Crystal; Space group; System; Functional; Remark; Result
OH-terminated amorphous Al₂O₃ (7.2 OH nm⁻²); -; "C atom (bonded to H and 2 C; one of 3 alike) of intact adsorbed pyridine, coverage 0.90 per nm²"; PBEsol ΔSCF on r2SCAN+rVV10 geometries; "not checked against measurements; one small patch, and a learned potential made the glass; the surface is metastable, as it has a lower form"; core-level C 1s binding-energy shift (relative to C bonded to H and 2 C in gaseous pyridine, 1.39 and 1.39 Å from its heavy neighbours) 0.23 eV
hydroxylated monoclinic HfO2(-111), with 2.3 terminal OH and 2.3 bridging OH per nm²; -; "C atom (in C6H18HfN3O3; bonded to 2 H, N and O) of the adsorbed product of the step O-Hf(NMe2)3* + O3 → O-Hf(NMe2)2(NMeCH2-OOOH)* (earlier: Hf(NMe2)4 binds at O-H and loses NMe2 as HNMe2), coverage 0.76 per nm²"; PBEsol ΔSCF on r2SCAN+rVV10 geometries; "not checked against measurements; the product may have lower forms"; C 1s binding energy shift relative to C bonded to 3 H and one N in gas-phase TDMAH 0.67 eV
(111) surface of iridium with 25% of its fcc hollows occupied by oxygen in a 2×2 superstructure; -; "C atom (in C6H5CoO; bonded to O and Co, and to 3 Ir of the surface) of reacted CoCp(CO)2 (split into C6H5CoO (on Ir) and CO (on Ir)), coverage 0.98 per nm²"; RPBE ΔSCF on r2SCAN+rVV10 geometries; "not checked against measurements; other products may be lower"; XPS chemical shift of C 1s from C bonded to O and Co in gas-phase cyclopentadienylcobalt dicarbonyl, with the work function of the surface before adsorption added -1.48 eV
uncovered (0001) face of ruthenium; -; "C atom (in C14H17Ru; bonded to 2 H and 2 C; one of 2 alike) of the adsorbed product of the step Ru(EtCp)2 → C14H17Ru* + H* (Ru(EtCp)2 dissociates at a C-H bond of an ethyl's CH3), coverage 0.99 per nm²"; RPBE ΔSCF on r2SCAN+rVV10 geometries; "not checked against measurements; the product may have lower forms; the hole is probably overscreened in this small cell; a charge-transfer final state, so the main line may lie higher"; core-level C 1s binding-energy shift (relative to C bonded to 2 H and 2 C in gaseous Ru(EtCp)2, after adding the adsorbate-free surface's work function) 0.68 eV
clean RuAl(110) surface; -; "C atom (bonded to 3 H and N; one of 4 alike) of intact adsorbed SiH2(NMe2)2, coverage 1.00 per nm²"; RPBE ΔSCF on r2SCAN+rVV10 geometries; "not checked against measurements; at best metastable, as a reacted form is lower"; core-level C 1s binding-energy shift (relative to C bonded to 3 H and N in gaseous SiH2(NMe2)2, after adding the adsorbate-free surface's work function) -1.48 eV
4H-SiC; P63mc; interstitial Ta, 4H polytype, charge +3, atom: C with 3 Si at 1.86 to 1.98 Å and 1 Ta at 1.93 Å, 1.9 Å from the defect; r2SCAN ΔSCF; such values missed their lab check; "C 1s core-level shift relative to the same site in the perfect crystal 1.54 eV; C 1s core-level binding energy shift relative to the average over C sites in the perfect crystal 1.52 eV; initial-state contribution to the C 1s core-level shift relative to the same site in the perfect crystal 2.07 eV; final-state relaxation contribution to the C 1s BE shift from the perfect-lattice value at the same site -0.53 eV"
bare Si(100) slab with p(2×2) dimer buckling; -; "C atom (in C3H9Si; bonded to 3 H and Si; one of 3 alike) of reacted SiMe3(NHSiMe3) (split into C3H9Si (on Si) and C3H10NSi (on Si)), coverage 0.85 per nm²"; r2SCAN ΔSCF on r2SCAN+rVV10 geometries; "not checked against measurements; other products may be lower"; "core-level C 1s binding-energy shift (relative to C bonded to 3 H and Si in gaseous SiMe3(NHSiMe3)) -0.46 eV; initial-state part of the C 1s shift (relative to C bonded to 3 H and Si in gaseous SiMe3(NHSiMe3)) 1.02 eV; final-state (screening) part of the C 1s shift (relative to C bonded to 3 H and Si in gaseous SiMe3(NHSiMe3)) -1.48 eV"
hydroxylated α-cristobalite SiO₂(101) (single silanols, 4.9 OH/nm²); -; "C atom (in a molecule with no bond to the surface; bonded to H, O and C) of intact adsorbed MeCHO, coverage 0.61 per nm²"; HSE06 ΔSCF on r2SCAN+rVV10 geometries; "not checked against measurements; at best metastable, as a reacted form is lower; less sure, as electrons probably drifted into a level that the hole pulls down"; core-level C 1s binding-energy shift (relative to C bonded to H, O and C in gaseous MeCHO) 0.35 eV
uncovered (110) face of molybdenum; -; "C atom (bonded to H, 2 C and Ru; one of 5 alike) of intact adsorbed RuCpEt(CO)2, coverage 0.89 per nm²"; PBEsol ΔSCF on r2SCAN+rVV10 geometries; not checked against measurements; core-level C 1s binding-energy shift (relative to C bonded to H, 2 C and Ru in gaseous RuCpEt(CO)2, after adding the adsorbate-free surface's work function) -1.33 eV
clean NiAl(110) surface; -; "C atom (in C4F4; bonded to F and 2 C) of reacted hexafluorobutadiene (split into 2 × F (on Al) and C4F4 (on Al and Ni)), coverage 1.08 per nm²"; RPBE ΔSCF on r2SCAN+rVV10 geometries; "not checked against measurements; other products may be lower"; core-level C 1s binding-energy shift (relative to C bonded to 2 C and F in gaseous C4F6, after adding the adsorbate-free surface's work function) -3.27 eV
uncovered (111) face of copper; -; "C atom (bonded to 3 H and C; 3.4 Å above the adsorbate-free surface's top heavy atom; one of 2 alike) of intact adsorbed AlEt3, coverage 1.14 per nm²"; r2SCAN ΔSCF on r2SCAN+rVV10 geometries; not checked against measurements; "core-level C 1s binding-energy shift (relative to C bonded to 3 H and C in gaseous AlEt3, after adding the adsorbate-free surface's work function) -1.36 eV; initial-state part of the C 1s shift (relative to C bonded to 3 H and C in gaseous AlEt3, after adding the adsorbate-free surface's work function) 0.64 eV; final-state (screening) part of the C 1s shift (relative to C bonded to 3 H and C in gaseous AlEt3, after adding the adsorbate-free surface's work function) -2.00 eV"
clean β-Si₃N₄(0001) surface; -; "C atom (bonded to 3 H and Si; one of 3 alike) of intact adsorbed SiMe3Cl, coverage 0.67 per nm²"; r2SCAN ΔSCF on r2SCAN+rVV10 geometries; "not checked against measurements; the surface is metastable, as it has a lower form; at best metastable, as a reacted form is lower"; "C 1s core-electron binding energy shift (ΔCEBE) from the C site with 3 H and one Si as bonded neighbours in an isolated SiMe3Cl molecule 0.47 eV; initial-state part of the C 1s shift (relative to C bonded to 3 H and Si in gaseous SiMe3Cl) 1.36 eV; final-state (screening) part of the C 1s shift (relative to C bonded to 3 H and Si in gaseous SiMe3Cl) -0.89 eV"